Computed values

* SnHfGeSiO8 (P-1, #2): RPBE energy of formation -2.05 eV per atom
* In2SbBi (R3m, #160), (11-20) slab, film 7.2 angstroms in thickness: PBE calculated band gap 0.24 eV
* Al3BN4, 2D sheet: rSCAN electron affinity 2.17 eV
* AlB2-type TiB2 (P6/mmm, #191), neutral boron vacancy defect, supercell of 24 atoms, under boron-rich conditions: r²SCAN defect formation energy 3.68 eV